First-principles data

HfVO$_4$ (Cmmm) by AM05 → average DOS within approximately ±0.2 eV of the Fermi level 0.604 states/eV per atom, spin polarization near the Fermi level 100 %, highest spin magnetic moment among all atomic sites 0.992 μ_B
Ag$_5$CuSn$_2$ (Pm), +1.6% (001) biaxial strain by PBEsol → average DOS within approximately ±0.2 eV of the Fermi level 0.279 states/eV per atom, strain energy per atom 2.795 meV atom⁻¹, half-trace of the in-plane stress tensor (compression negative) 1.567 GPa
nisbite (NiSb$_2$), -2.4% (001) biaxial strain by SCAN → average DOS within approximately ±0.2 eV of the Fermi level 0.379 states/eV per atom
In (P6/mmm) by LAK → average DOS within approximately ±0.2 eV of the Fermi level 0.542 states/eV per atom, average Fermi velocity 13.75 10⁵ m/s
SnGeSi (P3m1) by PBEsol (remark: doubtful) → average DOS within approximately ±0.2 eV of the Fermi level 0.068 states/eV per atom
Ni$_2$Co$_5$Pt$_3$ (P3m1) by PBE → average DOS within approximately ±0.2 eV of the Fermi level 0.906 states/eV per atom, spin polarization near the Fermi level -53.69 %, highest spin magnetic moment among all atomic sites 1.875 μ_B
bcc Pt by rSCAN → average DOS within approximately ±0.2 eV of the Fermi level 0.915 states/eV per atom, average Fermi velocity 7.241 10⁵ m/s, energy relative to hcp 25.65 meV atom⁻¹
FeRhNiAl (Pmmm) by PBE → average DOS within approximately ±0.2 eV of the Fermi level 0.882 states/eV per atom, average Fermi velocity 2.620 10⁵ m/s, spin polarization near the Fermi level -66.79 %, highest spin magnetic moment among all atomic sites 2.834 μ_B
ScBP2 (P-3m1), at 2.5 GPa by PBEsol → average DOS within approximately ±0.2 eV of the Fermi level 0.272 states/eV per atom
FeIrPdNi (Pmmm) by PBEsol → average DOS within approximately ±0.2 eV of the Fermi level 0.992 states/eV per atom, average Fermi velocity 3.106 10⁵ m/s, spin polarization near the Fermi level -4.14 %, highest spin magnetic moment among all atomic sites 3.035 μ_B
Eu6AgIn (P-6m2) by r2SCAN (remark: doubtful) → average DOS within approximately ±0.2 eV of the Fermi level 0.844 states/eV per atom, spin polarization near the Fermi level 42.42 %
Be$_5$Hf (P6/mmm), +4.5% shear deformation between [1$\bar{1}$00] and [0001] by LDA (VWN) → average DOS within approximately ±0.2 eV of the Fermi level 0.238 states/eV per atom
Ti$_2$CrN$_3$ (P$\bar{3}$m1) by LDA → average DOS within approximately ±0.2 eV of the Fermi level 0.487 states/eV per atom, spin polarization near the Fermi level 17.30 %, highest spin magnetic moment among all atomic sites 2.175 μ_B
Fe$_2$Co$_3$Au$_3$ (P$\bar{4}$m2), in the unit cell of Fe$_2$Co$_3$Cu$_3$ by PBE (remark: doubtful: the k-mesh, or the interpolation on it, may be too coarse) → average DOS within approximately ±0.2 eV of the Fermi level 0.752 states/eV per atom, spin polarization near the Fermi level -63.82 %
PtSTe (P3m1), under 1 GPa pressure by PBE+D3(BJ) → average DOS within approximately ±0.2 eV of the Fermi level 0.260 states/eV per atom, average Fermi velocity 4.937 10⁵ m/s
CrCTe (Pmn2$_1$), +2% (010) biaxial strain by r2SCAN → average DOS within approximately ±0.2 eV of the Fermi level 0.292 states/eV per atom, spin polarization near the Fermi level 67.70 %, highest spin magnetic moment among all atomic sites 2.736 μ_B
TaHf$_5$ (P$\bar{6}$2m), in the unit cell of ScHf$_5$ by LDA (VWN) → average DOS within approximately ±0.2 eV of the Fermi level 1.228 states/eV per atom
HfZrRu$_3$N$_5$ (Imm2) by revPBE → average DOS within approximately ±0.2 eV of the Fermi level 0.482 states/eV per atom
Sn$_3$SiC$_2$ (P3m1), in the unit cell of Ge$_3$SiC$_2$ by PBEsol → average DOS within approximately ±0.2 eV of the Fermi level 0.327 states/eV per atom
CuSn (P63/mmc), on the lattice of AuSn by r2SCAN → average DOS within approximately ±0.2 eV of the Fermi level 0.396 states/eV per atom, average Fermi velocity 10.50 10⁵ m/s
KYAl$_8$ (C2/m) by PBE → average DOS within approximately ±0.2 eV of the Fermi level 0.285 states/eV per atom
Nb$_2$SiAs (P6$_3$/mmc) by LDA → average DOS within approximately ±0.2 eV of the Fermi level 0.425 states/eV per atom
TaCu (P63/mmc) by PBEsol (remark: doubtful) → average DOS within approximately ±0.2 eV of the Fermi level 0.450 states/eV per atom, average Fermi velocity 3.448 10⁵ m/s
InPbS (R$\bar{3}$m) by r2SCAN → average DOS within approximately ±0.2 eV of the Fermi level 0.555 states/eV per atom
Ga$_4$PAsSb$_2$ (R3m), in the unit cell of Al$_4$PAsSb$_2$ by LDA → average DOS within approximately ±0.2 eV of the Fermi level 0.035 states/eV per atom
W$_5$Mo$_2$ (Fmmm), +1.5% (100) biaxial strain by PBE → average DOS within approximately ±0.2 eV of the Fermi level 0.508 states/eV per atom, strain energy per atom 12.82 meV atom⁻¹, half-trace of the in-plane stress tensor (compression negative) 8.283 GPa
Cd$_5$S$_4$Se (I4/mmm) by PBE (remark: doubtful) → average DOS within approximately ±0.2 eV of the Fermi level 0.054 states/eV per atom
Cu$_2$SSe (P$\bar{6}$m2) by PBE → average DOS within approximately ±0.2 eV of the Fermi level 0.722 states/eV per atom, average Fermi velocity 4.386 10⁵ m/s, elastic stiffness constant C$_{11}$ 116.0 GPa, elastic stiffness constant C$_{12}$ 90.35 GPa, elastic stiffness constant C$_{13}$ 78.56 GPa, elastic stiffness constant C$_{33}$ 119.5 GPa
Yb (Im$\bar{3}$m) by LDA → average DOS within approximately ±0.2 eV of the Fermi level 0.661 states/eV per atom, average Fermi velocity 4.189 10⁵ m/s
CdSnS3, sheet, +1.5% biaxial strain in its plane by r2SCAN → average DOS within approximately ±0.2 eV of the Fermi level 0.316 states/eV per atom
Ti2Ta2Ru5Ni (P4mm) by LDA → average DOS within approximately ±0.2 eV of the Fermi level 0.740 states/eV per atom
Fe$_2$PtNi (Pmmm), +2% (001) biaxial strain by LDA → average DOS within approximately ±0.2 eV of the Fermi level 0.734 states/eV per atom, average Fermi velocity 3.602 10⁵ m/s, spin polarization near the Fermi level -35.41 %, highest spin magnetic moment among all atomic sites 2.638 μ_B